{"formula": "Ag2SnSe3", "sg": "Imm2", "xc": "rev-vdW-DF2", "enthalpy of formation [eV atom⁻¹]": -0.17}
{"formula": "InB3N3P", "sg": "R3m", "xc": "GGA-PBEsol", "enthalpy of formation [eV atom⁻¹]": -0.21}
{"formula": "baddeleyite-type NbNO", "sg": "P21/c", "xc": "MS0", "remark": "doubtful: it includes the strain energy of another functional's geometry", "enthalpy of formation [eV atom⁻¹]": -1.89}
{"formula": "Al5N4P", "sg": "I-4m2", "xc": "GGA-PBEsol", "enthalpy of formation [eV atom⁻¹]": -1.11}
{"formula": "SnCdSeTe", "sg": "P63mc", "xc": "HSE06 hybrid DFT", "remark": "doubtful: it includes the strain energy of another functional's geometry", "enthalpy of formation [eV atom⁻¹]": -0.36}
{"formula": "K2CdPbO4", "sg": "P2/m", "xc": "SevenNet-l3i5 (machine-learned potential)", "enthalpy of formation [eV atom⁻¹]": -1.22}
{"formula": "TaNb2N", "sg": "C2/m", "xc": "r2SCAN meta-GGA", "enthalpy of formation [eV atom⁻¹]": -0.71}
{"formula": "AgAl5", "sg": "P-3m1", "xc": "HSE06 hybrid DFT", "remark": "doubtful: it includes the strain energy of another functional's geometry", "enthalpy of formation [eV atom⁻¹]": -0.01}